DFT results

With HSE06+D3(BJ), we obtain for InGaSe2 [P-6m2] a calculated widest gap near the Fermi level of 1.264 eV and a calculated gap between filled and empty levels of 1.264 eV.
With PBEsol, we obtain for SrMg4Ge3 [P4/mmm] a density of states within about 0.4 eV of the Fermi level of 0.205 states/eV per atom.
Calculations on H2P2ZrO6 [P-3] with HSE06+D3 yield a calculated smallest direct gap of 6.178 eV.
With PBEsol, we obtain for HfCu2In [Fm-3m] a density of states within about 0.2 eV of the Fermi level of 0.323 states/eV per atom and a mean Fermi velocity of 7.277 10⁵ m/s.
Calculations on the (110) surface of NbRu3Ge2 [P4/mmm] (8.5 Å film) with rev-vdW-DF2 (remark: doubtful: it includes the strain energy of another functional's geometry) yield a surface energy of 1.65 J/m2.
Measurements on undoped Cu2ZnSnSe4 (kesterite, I-4) find a band gap of 1.0 eV (approximate value). Calculations on Li substituting for Cu (site 1 of 2) in kesterite Cu2ZnSnSe4 [I-4] (1 in 8) with HSE06 (remark: doubtful) yield a calculated widest gap near the Fermi level of 1.018 eV.
Calculations on LuMoN3 [R3c] with LDA (remark: doubtful) yield a hole mass (harmonic mean over directions) of 1.784 m_e.
Calculations on Hg2Tl4SeO [P2/m] with MS0 yield a volume of 28.2 Å³/atom.
Calculations on a neutral Cs vacancy in CsTe2O6 [Fd-3m] (36-atom cell) with HSE12+SOC yield a density of states within about 0.4 eV of the Fermi level of 0.061 states/eV per atom.
Calculations on Pd3In [Pm-3m] with PBEsol yield a volume of 15.6 Å³/atom.
Calculations on the (100) surface of Ga3PAs2 [C2] (17.8 Å film) with vdW-DF-cx yield an electron affinity of 3.95 eV.
Calculations on NbMo2CrN2 [P4mm] with LDA yield a net moment of 0.26 μB/atom.
With PET-OMat-S+D3(BJ) (machine-learned potential), we obtain for a neutral S-on-Sn antisite (site 3 of 3) in TiSn3S8 [P3m1] (48-atom cell, from the pure elements) a defect formation energy of 2.72 eV.
With LDA, we obtain for YPt2Cu [P4/mmm] a density of states within about 0.4 eV of the Fermi level of 0.171 states/eV per atom.
Calculations on a neutral vacancy on the palladium sublattice (site 1 of 2) in Pd6InSb [P-6m2] (periodic cell with 24 atoms) with HSE06 yield a density of states within about 0.4 eV of the Fermi level of 0.305 states/eV per atom.
Calculations on a neutral Cu vacancy in Hf4CuZn [P4/mcc] (24-atom cell) with r2SCAN yield a largest shift of a host atom of 0.045 Å.